Computed values

baddeleyite (zirconia), C replacing O paired with Ga replacing Zr (C_O–Ga_Zr), in its lowest form at each charge; HSE06 hybrid DFT (remark: the supercell may bias an open shell's anisotropy; not checked against measurements); slope of the formation energy with tensile biaxial strain in the (001) plane (charge +2, Fermi level at the valence band top) -134 meV/%; slope of the formation energy with tensile strain under uniaxial stress along [100] (charge +2, Fermi level at the valence band top) -69 meV/%
theta-alumina (space group C2/m, #12), F replacing O paired with F replacing O (F_O–F_O), in its lowest form at each charge; DD-r²SCAN (remark: the supercell may bias an open shell's anisotropy; not checked against measurements); slope of the formation energy with tensile biaxial strain in the (001) plane (charge -1, Fermi level at the valence band top) -45 meV/%; slope of the formation energy with tensile strain under uniaxial stress along [100] (charge -1, Fermi level at the valence band top) -28 meV/%
baddeleyite-type hafnium oxide, Sn replacing Hf paired with a N interstitial defect (Sn_Hf–N_i), in its lowest form at each charge; HSE06 hybrid DFT (remark: the supercell may bias an open shell's anisotropy; not checked against measurements); slope of the formation energy with tensile biaxial strain in the (001) plane (charge 0) -148 meV/%; slope of the formation energy with tensile strain under uniaxial stress along [100] (charge 0) 37 meV/%
alpha-quartz SiO2 (space group P3221), C on O's site next to Mg on Si's site, in its lowest form at each charge; HSE06 hybrid DFT (remark: depends on the cell's size; the supercell may bias an open shell's anisotropy; not checked against measurements); slope of the formation energy with tensile biaxial strain in the (001) plane (charge +1, Fermi level at the valence band top) 135 meV/%; slope of the formation energy with tensile strain under uniaxial stress along [100] (charge +1, Fermi level at the valence band top, minimum over orientations) 0 meV/%; slope of the formation energy with tensile strain under uniaxial stress along [100] (charge +1, Fermi level at the valence band top, maximum over orientations) 167 meV/%